Compound  Symmetry  Case  Theory  Surface energy [J/m²]
Hg2U(11-20) surface  P6/mmm  7.6-Å-thick slab  MACE-MPA-0 (machine-learned potential)  0.74
CsLaTe2  R-3m  (11-20) surface, 4.7 Å film  r²SCAN  0.34